Simulation summary

compound; system; method; remark; ΔE_tot w.r.t. the rutile-type phase [meV per formula unit]
anatase TiO2 with 1 Lu for Ti and 1 F for O in 16 formula units; lowest arrangement found, stress-free; r²SCAN+rVV10; "this method missed its lab check; the rutile cell can't hold a distortion that may lower it; these methods wrongly put other TiO2 phases below rutile"; 4.4
(Zn, Sb) co-doped anatase TiO₂ (1 Zn_Ti + 2 Sb_Ti in 16 f.u.); energetically preferred among sampled configurations, mechanically free; HSE06 on r²SCAN+rVV10 geometries; "the same calculation in r2SCAN+rVV10 missed its lab check; the rutile cell can't hold a distortion that may lower it; these methods wrongly put other TiO2 phases below rutile"; -36.8
anatase TiO₂ supercell of 16 formula units with 1 Sc and 1 V substituting for Ti; energetically preferred among sampled configurations, mechanically free; PBEsol; "the same calculation in r2SCAN+rVV10 missed its lab check; these methods wrongly put other TiO2 phases below rutile"; -49.9
Sc/P-substituted TiO₂ with the α-PbO₂ crystal structure (1 Ti-site Sc and 1 Ti-site P per 16 f.u.); energetically preferred among sampled configurations, mechanically free; HSE06 on r²SCAN+rVV10 geometries; "the same calculation in r2SCAN+rVV10 missed its lab check; these methods wrongly put other TiO2 phases below rutile; the α-PbO2-type cell's phonons weren't tested"; -29.7
Sc/W-substituted TiO₂ with the α-PbO₂ crystal structure (2 Ti-site Sc and 1 Ti-site W per 16 f.u.); energetically preferred among sampled configurations, mechanically free; HSE06 on r²SCAN+rVV10 geometries; "the same calculation in r2SCAN+rVV10 missed its lab check; the rutile cell can't hold a distortion that may lower it; these methods wrongly put other TiO2 phases below rutile; the α-PbO2-type cell's phonons weren't tested"; -19.5